1. CaGdAgS3 [C2/m, no. 12]: r2SCAN meta-GGA electron density of states mass 0.53 m_e, effective density of conduction states at 300 K 9.7e+18 per cm³, distance to the next conduction band of its spin 0.76 eV, hole mass 0.63 m_e, hole density of states mass 1.3 m_e, effective density of valence states at 300 K 3.9e+19 per cm³
2. PrB2O4Cl [P-1, no. 2]: r2SCAN meta-GGA shear modulus 38.9 GPa, Young's modulus 101 GPa, Poisson ratio 0.30, density 4.10 g/cm³, hydrostatic bulk modulus 76.5 GPa, universal anisotropy index 3.1
3. Ni2PtAu [P4/mmm, no. 123]: r2SCAN meta-GGA reflectance (450 nm) 58 %, reflectance (550 nm) 66 %, reflectance (633 nm) 70 %, reflectance (650 nm) 72 %
4. AlCrSnO6 [P42nm]: r2SCAN+U field gradient Vzz (Al) 0.71 ×10²¹ V/m², field gradient's asymmetry (Al) 0.40, quadrupole coupling size (Al) 2.51 MHz, highest NQR line (Al) 0.731 MHz, field gradient Vzz (Cr) 7.50 ×10²¹ V/m², field gradient's asymmetry (Cr) 0.17
5. LiMnIn2Cl5 [Cmc21, no. 36]: HSE06 hybrid DFT sizes of the largest moments within atomic spheres (Mn) 4.50 μB
6. Tl4PaSe4 [C2/m]: r2SCAN+rVV10 shifted to the HSE06 gap refractive index at 589 nm (along b) 2.93, refractive index at 589 nm (at 59° from c) 3.00, refractive index at 589 nm (at 28° from a) 3.04
7. YIr2Al5 [Immm, no. 71]: r2SCAN meta-GGA volume 17.7 Å³ per atom
8. Ba2GaAl4Si3 [P-4m2, no. 115]: r2SCAN meta-GGA permittivity at 633 nm (ε1) 5.8, permittivity at 633 nm (ε2) 20
9. SrNi2Zn2 [I4/mmm, no. 139]: r2SCAN meta-GGA unscreened plasma energy of free electrons 4.29 eV, least unscreened plasma energy over polarisations 3.77 eV, lowest plasmon 11.27 eV, plasmonic quality −ε1/ε2 at 633 nm 0.34, sunlight absorbed by an opaque piece 37 %, daylight through a 10 nm film 24 %
10. Ca3GaSn3 [C2/m, no. 12]: r2SCAN meta-GGA states at the Fermi level 0.37 per eV per atom
11. AgBiSnTe3 [P21/m]: r2SCAN+rVV10 hole mass (along b) 0.12 m_e, hole mass (at 14° from the normal to the bc plane) 0.85 m_e, hole mass (at 14° from c) 2.0 m_e
12. Eu5(BO3)3Cl [C2221, no. 20]: r2SCAN meta-GGA bulk modulus 83 GPa
13. ScNi4P2 [P42/mnm, no. 136]: r2SCAN meta-GGA mean Bader charge (Sc) 1.65 e, mean Bader charge (Ni) -0.02 e, mean Bader charge (P) -0.78 e
14. Ba2NiPtO6 [Fm-3m, no. 225]: r2SCAN+U interband ε2 (0.5 eV) 3.0, interband ε2 (0.75 eV) 2.9, interband ε2 (1 eV) 8.7, interband ε2 (1.25 eV) 8.4, interband ε2 (1.5 eV) 7.1, interband ε2 (2 eV) 2.1
15. TaTeCl9 [P-1, no. 2]: r2SCAN+rVV10 electrons per atom (filled shells, Ta 5d) 3.3, electrons per atom (filled shells, Te 5s) 1.9, band centre from the valence band top (filled shells, Te 5s) -10.81 eV, electrons per atom (filled shells, Te 5p) 2.6, electrons per atom (filled shells, Cl 3p) 5.3, band centre from the valence band top (filled shells, Cl 3p) -1.80 eV
16. VSb(PO4)2 [P21/m, no. 11]: r2SCAN+U quadrupole coupling size (Sb) 359 MHz, highest NQR line (Sb) 106 MHz
17. SrPdGa2 [R-3m, no. 166]: r2SCAN meta-GGA nearest neighbours (Pd–Ga) 2.57 Å, nearest neighbours (Sr–Ga) 3.31 Å
18. Sr3InAs3 [Pnma]: r2SCAN+rVV10 formation energy -1.22 eV per atom
19. CdAu2Br4 [I-42m]: r2SCAN+rVV10 energy above hull 232 meV/atom, cohesive energy 2.41 eV/atom, density 6.65 g/cm³, formation energy with spin-orbit coupling -0.256 eV/atom
20. EuAu2Cl8 [I422, no. 97]: r2SCAN+rVV10 electrons per atom (filled shells, Eu 5d) 1.4, electrons per atom (filled shells, Eu 4f) 6.6, band centre from the Fermi level (filled shells, Eu 4f) -0.35 eV, electrons per atom (filled shells, Au 5d) 9.1, band centre from the Fermi level (filled shells, Au 5d) -4.81 eV, electrons per atom (filled shells, Cl 3p) 5.4
21. CaIn6Te10 [C2, no. 5]: r2SCAN+rVV10 electron density of states mass 1.1 m_e, effective density of conduction states at 300 K 3e+19 per cm³, distance to the next conduction band 0.11 eV, hole mass 0.96 m_e, hole density of states mass 1.1 m_e, effective density of valence states at 300 K 3e+19 per cm³
22. C12H15Cl2O4P [P21, no. 4]: r2SCAN+rVV10 calculated band gap 4.25 eV
23. NaLiTi2O4 [P1]: r2SCAN+U formation energy -2.77 eV per atom
24. Sr2MnGaS5 [P1, no. 1]: r2SCAN meta-GGA formation energy -1.56 eV per atom
25. C8H20F4O4Te [P21, no. 4]: HSE06 hybrid DFT calculated least direct gap 5.87 eV, calculated band gap with spin-orbit coupling 5.75 eV, calculated least direct gap with spin-orbit coupling 5.76 eV
26. Fe2CoB2 [Immm]: r2SCAN meta-GGA absorption of a small sphere in water (400 to 700 nm) 15 μm²/μm³, absorption of a small sphere in water (700 to 1350 nm) 5.1 μm²/μm³
27. VMoPt2 [Cmmm, no. 65]: r2SCAN meta-GGA volume 14.8 Å³ per atom
28. NaLa(SO4)2 [P-1, no. 2]: r2SCAN meta-GGA quadrupole coupling size (La) 15.9 MHz, highest NQR line (La) 3.10 MHz
29. Cs2PdBi2 [Cmcm]: r2SCAN+rVV10 nearest neighbours (Pd–Bi) 2.75 Å, nearest neighbours (Cs–Pd) 3.41 Å, nearest neighbours (Cs–Bi) 3.88 Å
30. KMnP [P4/nmm]: HSE06 hybrid DFT calculated band gap 2.13 eV
31. La4CuGa [P21/m, no. 11]: r2SCAN meta-GGA electrons per atom (filled shells, La 5d) 2.3, band centre from the Fermi level (filled shells, La 5d) -1.30 eV, electrons per atom (filled shells, La 4f) 0.1, band centre from the Fermi level (filled shells, La 4f) -0.99 eV, electrons per atom (filled shells, Cu 3d) 9.6, band centre from the Fermi level (filled shells, Cu 3d) -3.15 eV
32. Au4InSb [Cm, no. 8]: r2SCAN meta-GGA reflectance (450 nm) 69 %, reflectance (550 nm) 67 %, reflectance (633 nm) 70 %, reflectance (650 nm) 70 %